Simulation summary

LaAuGe [P-6m2, no. 187] was studied in optPBE-vdW, where its DOS within ~0.2 eV of E_F equals 0.683 states/eV per atom and its average v_F equals 2.982 10⁵ m/s.

Within optB88-vdW, Mg2Sc6N [Fm-3m, no. 225] is found to have a DOS within ~0.2 eV of E_F of 1.049 states/eV per atom.